In8PAs3Sb4 (space group Cm), Ge substituting for Sb (site 2 of 4), 1 in 12 / MS0 (remark: doubtful: it includes the strain energy of another functional's geometry) / substitutional energy 0.68 eV
ZrCuSiAs-type LaZnAsO (space group P4/nmm), Hg substituting for Zn, 1 in 8 / PBEsol / substitutional energy 0.86 eV
Pb3O4 (space group P42/mbc), Ca substituting for Pb (3-fold site), 1 in 12 / HSE06 (remark: doubtful: it includes the strain energy of another functional's geometry) / substitutional energy -2.48 eV
Rh4Sn3As (space group Pm), Pt substituting for Rh (next to 1 As, 2 Rh and 5 Sn), 1 in 16 / HSE06 / substitutional energy -0.16 eV
hexagonal LiO, Ag substituting for Li (site 2 of 2), 1 in 16 / PET-OMat-S+D3(BJ) (machine-learned potential) / substitutional energy 6.02 eV
AgCu2Ga2 (space group P4/mbm), Pt substituting for Cu, 1 in 12 / vdW-DF-cx (remark: doubtful: it includes the strain energy of another functional's geometry) / substitutional energy -1.16 eV
InSbSe (space group Cm), Bi substituting for Se (site 2 of 2), 1 in 12 / r²SCAN+D3(BJ) / substitutional energy 2.17 eV
Cr2Se2ClI (space group Pmm2), S substituting for I, 1 in 4 / r²SCAN+rVV10 / substitutional energy 0.87 eV
HfTiAsP (space group P-6m2), Sc substituting for Hf, 1 in 8 / PET-MAD-S 1.6 (machine-learned potential) / substitutional energy -0.52 eV
Sc2CoSnO6 (space group R3), P substituting for O (site 1 of 2), 1 in 24 / r²SCAN+rVV10 (remark: doubtful: it includes the strain energy of another functional's geometry) / substitutional energy 6.76 eV
MnGa (space group R-3m), Mo substituting for Mn (site 1 of 3), 1 in 13 / r2SCAN (remark: doubtful) / substitutional energy 0.27 eV
In3Ga4AlN8 (space group R3m), Pb substituting for In (site 2 of 3), 1 in 9 / HSE06 (remark: doubtful: it includes the strain energy of another functional's geometry) / substitutional energy 2.65 eV
Sc9In3N2 (space group P-3m1), Bi substituting for In (site 2 of 2), 1 in 6 / BEEF-vdW / substitutional energy 0.23 eV
CaOF (space group C2/m), P substituting for O, 1 in 8 / r2SCAN / substitutional energy 3.57 eV
V3Pd5 (space group Cmmm), Ti substituting for V (next to 8 Pd and 4 V), 1 in 12 / PBEsol / substitutional energy -0.52 eV
rhombohedral Al4C3 (space group R-3m), Ge substituting for C (5-fold site), 1 in 27 / PET-OMAD-S (machine-learned potential) / substitutional energy 3.62 eV
Sr2MgIr4Sb3 (space group C222), Pd substituting for Ir (site 1 of 3), 1 in 12 / HSE06 / substitutional energy -0.50 eV
A15 Cr3Pt (space group Pm-3n), Sn substituting for Pt, 1 in 8 / r²SCAN+rVV10 / substitutional energy 0.94 eV
C15 TiCo2 (space group Fd-3m), Nb substituting for Co, 1 in 16 / N12 / substitutional energy 0.75 eV
Cd2Hg2SeTe3 (space group Pmm2), Br substituting for Te (site 1 of 2), 1 in 12 / r2SCAN (remark: doubtful) / substitutional energy -0.22 eV
Mo, substitutional Ti impurity, 1 in 32 / PET-MAD-S 1.6 (machine-learned potential) / substitutional energy -0.89 eV
Y2BiO2 (space group I4/mmm), Pd substituting for Bi, 1 in 5 / r2SCAN / substitutional energy 1.01 eV
ScPd2Cu (space group P4/mmm), Ag substituting for Cu, 1 in 8 / r²SCAN+rVV10 / substitutional energy 0.15 eV
Ga2S2Te (space group I41md), Fe substituting for Ga, 1 in 16 / HSE06 / substitutional energy 0.91 eV